Simulation summary

Task: estimate the r2SCAN+rVV10 result for H adsorbed on clean Pd(111), coverage 5.1 nm⁻² (0.79 nm² supercell) (remark: from a provisional projection; its electronic state is in doubt; r2SCAN+rVV10's magnetism here may be an artefact).
Answer: mean H–Pd pair ICOHP at the fcc adsorption site (added H coordinated by 3 Pd) -1.71 eV and average H-Pd bond order (ICOBI) for added H at an fcc hollow site bonded to 3 Pd 0.25